According to r2SCAN+rVV10, Pb substituting for Sn in SnTe (Pnma) (1 in 16) has a unit-cell parameter a of 12.25 angstrom, a b lattice parameter of 4.423 angstrom, a cell length c of 4.779 angstrom, an average distance from the dopant site to its 3 nearest neighbors of 3.069 angstrom and a change in cell volume per atom of 0.325 %.
According to r²SCAN, In₂Au₃Pd₄ (C2/m) has a unit-cell parameter a of 8.489 angstrom, a b lattice parameter of 4.228 angstrom, a cell length c of 8.575 angstrom, a crystal density of 13.67 g/cm³, a mean nearest-neighbour distance of 2.776 angstrom and an interaxial angle β in the conventional cell of 100.4 degrees.
According to r²SCAN, a substitutional Cd impurity at the Ag site (Cd(Ag)) in AgRhTe₄ (P2/m) (1 in 4) has a unit-cell parameter a of 5.307 angstrom, a b lattice parameter of 4.081 angstrom, a cell length c of 7.576 angstrom, an average distance from the dopant site to its 6 nearest neighbors of 3.006 angstrom and a change in cell volume per atom of 0.746 %.
According to r²SCAN, a substitutional P impurity at the S site (P(S)) (site 3 of 8) in Zn₅HgMg₂S₈ (P3m1) (1 in 24) has a unit-cell parameter a of 3.884 angstrom, a cell length c of 25.82 angstrom, an average distance from the dopant site to its 4 nearest neighbors of 2.372 angstrom and a change in cell volume per atom of 0.107 %.
According to r²SCAN, Ge substituting for P (site 1 of 3) in Al2B6N5P3 (P3m1) (8.33% Ge) has a unit-cell parameter a of 2.952 angstrom, a cell length c of 19.82 angstrom, an average distance from the dopant site to its 4 nearest neighbors of 1.979 angstrom and a change in cell volume per atom of 0.398 %.
According to r²SCAN, BiRu2AlO6 (R3) has a unit-cell parameter a of 5.218 angstrom and a cell length c of 14.43 angstrom.
At the r²SCAN level, Ba2TiNbO6 (P4/mmm) shows a unit-cell parameter a of 4.054 angstrom and a cell length c of 8.097 angstrom.
According to r²SCAN, RhNbBaO₆ (P312) has a unit-cell parameter a of 5.285 angstrom, a cell length c of 5.720 angstrom, a crystal density of 5.151 g/cm³, a mean nearest-neighbour distance of 2.042 angstrom and a minimum nearest-neighbour distance of 1.956 angstrom.
According to r²SCAN, a substitutional Zr impurity at the Hf site (Zr(Hf)) in Hf₄GeSi (P4/mcc) (1 in 16) has a unit-cell parameter a of 6.584 angstrom, a cell length c of 5.236 angstrom, an average distance from the dopant site to its 15 nearest neighbors of 3.192 angstrom and a change in cell volume per atom of 0.290 %.
According to HSE06, Ag₂MgSiS₄ (Fmm2) (remark: doubtful: a label or description may not fit the structure that was computed) has a unit-cell parameter a of 7.736 angstrom and a b lattice parameter of 7.741 angstrom.
At the r²SCAN level, Al₂Ga₃P₄Sb (Cm) shows a unit-cell parameter a of 13.12 angstrom, a b lattice parameter of 3.957 angstrom and a cell length c of 9.690 angstrom.
At the r²SCAN level, Cl substituting for S in Cu2GaAlS2Se2 (C2) (12.5% Cl) shows a unit-cell parameter a of 7.730 angstrom, a b lattice parameter of 10.92 angstrom, a cell length c of 5.491 angstrom, an average distance from the dopant site to its 4 nearest neighbors of 2.635 angstrom and a change in cell volume per atom of 2.196 %.